DFT results

When C₂H₄N₆O₂ (C2/c, monoclinic) is calculated with r²SCAN+rVV10 shifted to the HSE06 gap, the refractive index at 27° from [001] at a wavelength of 589 nm is 1.81, the b-axis refractive index at 589 nm is 1.99 and the principal refractive index at 589 nm (37° from a) is 2.24. When La2Au5Si3 (Ibam) is calculated with r²SCAN, the interband part of Im ε(ω) at a photon energy of 0.5 eV is 88, the interband part of Im ε(ω) at a photon energy of 0.75 eV is 45, the interband part of Im ε(ω) at a photon energy of 1 eV is 30, the interband part of Im ε(ω) at a photon energy of 1.25 eV is 20, the interband part of Im ε(ω) at a photon energy of 1.5 eV is 17 and the interband part of Im ε(ω) at a photon energy of 2 eV is 15. When LaY₂Pd (Cmcm, orthorhombic) is calculated with r²SCAN, the principal EFG component V_zz at the Pd site is 13.3 ×10²¹ V/m², the η of the EFG at Pd is 0.15, the magnitude of e²qQ/h at the Pd site is 212 MHz and the max. NQR freq. (Pd) is 63.4 MHz. When Na₂ScNpTe₄ (P2/m, monoclinic) is calculated with r²SCAN+rVV10, the energy separation to the next valence band of the same spin is 0.00 eV. We ran r²SCAN on alpha-Na₂CO₃ and found that its average Bader volume of Na is 8.7 Å³, its average Bader volume of C is 3.4 Å³ and its average Bader volume of O is 17.1 Å³. We ran r²SCAN on Mg₆RhGa₁₂ (R3̄, rhombohedral) and found that its density of states at the Fermi energy is 0.31 per eV per atom. We ran r²SCAN on SrTeO₃ (C2, monoclinic) and found that its m_e* along b is 5.2 m_0, its electron m* at 7° relative to the c axis is 17 m_0 and its electron effective mass at 7° from the normal to the bc plane is 38 m_0. We ran r²SCAN+rVV10 on C₁₂H₁₆CuN₂O₈ (P1̄, triclinic) and found that its magnetization M is 0.0 μ_B/atom.